DFT results

the SnO2 cluster model Sn(OH)2F-OSn(OH)3 in the intermediate state of its Sn–O bond-breaking reaction with HCl in water (3 further explicit waters, etchant at 1 mol/L, its parts already together, a path on which the metal first binds the new group; at this point: with the bond whole and a new group other than water on the metal) was studied in ωB97M-V/SMD//B3LYP-D4, where its Sn(central)–O(leaving) Wiberg index equals 0.39, its IAO atomic charge at the Sn centre equals 1.88 e, its IAO charge on the leaving O equals -0.86 e and its WBI(Sn–Cl, new bond) equals 0.65.
the second transition state in the aqueous cleavage of the Sn-O bond of Sn(OH)2F-OSn(OH)3 (a cluster model of SnO2) by H2O2 (keeping its O-O bond) (3 further explicit waters, etchant at 1 mol/L, a path on which the metal first binds the new group; at this point: H transfer) was studied in ωB97M-V/SMD//B3LYP-D4, where its Sn(central)–O(leaving) Wiberg index equals 0.44, its IAO atomic charge at the Sn centre equals 1.99 e and its IAO charge on the leaving O equals -0.86 e.